Task: estimate the optB88-vdW//rev-vdW-DF2 result for the Langmuir–Hinshelwood step CoCl$_{2}$* + Si(CH$_{3}$)$_{3}$* → CoCl* + SiCl(CH$_{3}$)$_{3}$* on Co(0001) (remark: this method puts whole depositions too far uphill).
Answer: reaction energy (each species adsorbed separately) 0.73 eV

Q: What does DFT-PBEsol give for the band of the Si-Si stretch of SiH2 bonded to two Si (mixed with the motion of the slab's own bonds; the lower in wavenumber of 2 such; one mode per cell) at the reacting site after the step SiH2(g) → SiH2* (at the two atoms of one dimer (bare Si and bare Si)) on adsorbate-free Si(001)-(2x1) (supercell cross-section 2.4 nm²) (remark: not checked against measurements; the product may have lower forms; less sure, as it couples to atoms that were held)?
A: The infrared intensity (per cell, field normal to the surface) is 0.0 km/mol.

Task: estimate the r2SCAN+rVV10 result for a C atom (in C9H23HfN2O; bonded to 3 H and C; one of 4 alike) of the adsorbed product of the step O-Hf(NEtMe)3* + iPrOH → O-Hf(NEtMe)2(OiPr)* + HNEtMe (earlier: Hf(NEtMe)4 binds at O-H and loses NEtMe as HNEtMe) on α-cristobalite SiO2(101) with 4.9 single silanols per nm² (coverage 0.61 per nm²) (remark: the product may have lower forms).
Answer: bond length C-H 1.09 Å, bond length C-C 1.52 Å and height above the adsorbate-free surface's top heavy atom 1.6 Å

Q: What does ωB97M-V//PBE0-D3(BJ) give for the gas-phase reaction Ga(NMe2)3 + HF → GaF(NMe2)2 + HNMe2 (remark: not checked against measurements)?
A: The reaction enthalpy at 298 K is -61.5 kJ/mol, the Gibbs energy of reaction at 298 K and 1 bar is -74 kJ/mol, the Gibbs energy of reaction at 500 K and 1 bar is -83 kJ/mol and the Gibbs energy of reaction at 700 K and 1 bar is -91 kJ/mol.

Q: What does r2SCAN+rVV10 give for tetragonal (P42/nmc) HfO2 with Sn on 6.25% of the cation sites and uncompensated vacancies on 1.56% of the O sites (stress-free, one quasi-random Hf30Sn2O63 cell) (remark: the tetragonal cell is distorted, and is tetragonal only on average)?
A: The mean Bader charge of Sn is 2.02 e, the mean Bader charge of Hf is 2.73 e and the mean Bader charge of O is -1.37 e.

Q: What does rev-vdW-DF2 give for the reaction Mo(CH2CHCH2)Cp(CO)2* → Mo(cyclo[CCHCHCHCH])(CH2CHCH2)(CO)2* + H* on Mo(111)?
A: The C-H distance in the transition state (breaking bond) is 1.50 Å, the magnitude of the transition state's imaginary frequency (rigid slab) is 992 cm-1, the net Bader charge on the adsorbate in the transition state is -2.61 e and the zero-point correction to the forward barrier is -0.19 eV.

Q: What does HSE06 ΔSCF on r2SCAN geometries give for an In atom (with a share of the trapped electrons; neighbours O at 2.10, 2.16, 2.22 and 2.31 Å; nearest metal In at 2.82 Å; 5.3 Å from the defect) at interstitial H (charge -1; as a hydroxyl; nearest metals In at 2.6 Å, In at 2.7 Å, In at 2.9 Å, In at 2.9 Å and Ga at 3.2 Å) in amorphous In-Ga-Zn oxide (In:Ga:Zn = 3:2:1) (remark: not checked against measurements; a learned potential made the glass; it may ionize in a larger cell; metals trap two of the electrons, and in HSE06 such forms are almost never as stable as charge +1; without the cell's charged background, about 0.2 eV higher per unit of positive charge)?
A: The core-level In 3d binding-energy shift (relative to its element's mean in the defect-free film) is -0.68 eV.

Q: What does ωB97M-V with measured sublimation enthalpies and rev-vdW-DF2's formation energy of the solid give for the reaction Mo((CH3)3CN)2(N(CH3)2)2(g) + Si2H6(g) → MoSi2(s) + (CH3)3CNH2(g) + CH3C(CH2)CH3(g) + 2 CH3NCH2(g) + 2 H2(g) + NH3(g) (remark: this method missed its lab check)?
A: The reaction enthalpy at 298 K is -2.05 eV.

Task: estimate the rev-vdW-DF2//r2SCAN+rVV10 result for bis(ethylcyclopentadienyl)ruthenium adsorbed on a full inhibitor layer of pentanenitrile (bound by BuCN → C5H8N* + ½ H2; 2.5 per nm²) on bare Ru(0001) (1.57 nm² cell) (remark: not checked against measurements).
Answer: molecular adsorption energy (negative if bound) -0.77 eV

Task: estimate the DFT-r2SCAN result for an O atom (bonded to 3 In; to 4 In without the defect; 3.70 Å from the defect) at an O vacancy (charge 0; the missing O was bonded to 1 In and 2 Ga; nearest metals In at 1.7 Å, Ga at 1.8 Å, Ga at 2.5 Å, Ga at 3.3 Å and In at 3.4 Å) in amorphous indium gallium oxide with an atomic In:Ga ratio of 2:1 (remark: not checked against measurements; a learned potential made the glass; includes a lasting rearrangement of the glass; with the core hole its sign may differ).
Answer: initial-state O 1s binding-energy shift (relative to its element's mean in the defect-free film) -0.48 eV and initial-state O 1s binding-energy shift (relative to the same atom without the defect) -0.27 eV

Q: What does optB88-vdW//r2SCAN+rVV10 give for HfCl4 adsorbed on a full inhibitor layer of diethyl disulfide (bound by Et2S2 → 2 C2H5S*; 2.7 per nm²) on bare W(110) (1.48 nm² cell) (remark: not checked against measurements)?
A: The molecular adsorption energy (negative if bound) is -0.62 eV.

Q: What does harmonic transition-state theory on RPBE//rev-vdW-DF2 give for the SiHF* → SiF* + H* step on the Ni-terminated δ-Ni$_{2}$Si(100) slab (axes b < a < c)?
A: The log10 of the forward rate constant in s⁻¹ (200 °C) is 11.4, the log10 of the forward rate constant in s⁻¹ (300 °C) is 11.8, the log10 of the forward rate constant in s⁻¹ (400 °C) is 12.1 and the log10 of the backward rate constant in s⁻¹ (300 °C, per site at unit coverages) is 10.7.

Q: What does r2SCAN + defect scattering theory give for a P interstitial in iridium [Fm$\bar{3}$m] (remark: spin-orbit coupling would change it)?
A: The residual resistivity in the dilute limit is 4.68 μΩ cm per at.%.

Task: estimate the LAK on r2SCAN geometries result for an In atom (bonded to 5 O; 2.65 Å from the defect) at interstitial H (charge +1; as a hydroxyl; nearest metals Ga at 2.5 Å, Ga at 2.6 Å, In at 2.6 Å, Ga at 2.9 Å and Zn at 3.1 Å) in amorphous InGaZnO$_{4}$ (remark: such values missed their lab check, which had only other elements; a learned potential made the glass).
Answer: quadrupole coupling C_Q of ¹¹⁵In 321 MHz

Q: What does transition-state theory on r2SCAN+rVV10 give for the etch step *HfF5 + *O + HF(g) + H2O(g) → *HfF5-F + *O-H + H2O(g) (HF splitting its H-F bond over HfF5 and O, with H2O as the proton's relay) on a-HfO$_{2}$ surface, F surface density 6.7 nm⁻² (at a site where one Hf atom starts bonded to F at 1.89, F at 2.06, F at 2.09, F at 2.15, F at 2.16, O at 1.96 Å, 1.19 nm² cell) (remark: not checked against measurements; a barrierless path may exist; a higher saddle may lie on the way; a lower path may exist; one patch of a glass that a learned potential made; one site of one small amorphous model; the products lie above the transition state; the saddle may be that of another motion; the surface is metastable, as it has a lower form)?
A: The log10 of the rate constant of crossing the barrier in s⁻¹ (from the adsorbed state, 25 °C) is -1.2, the log10 of the rate constant of crossing the barrier in s⁻¹ (from the adsorbed state, 250 °C) is 5.2 and the log10 of the rate constant of crossing the barrier in s⁻¹ (from the adsorbed state, 600 °C) is 8.6.

Task: estimate the optB88-vdW//rev-vdW-DF2 result for HI adsorbed on Al-terminated γ-TiAl(110) (remark: the same calculation in rev-vdW-DF2 missed its lab check).
Answer: adsorption energy (negative if bound) -0.33 eV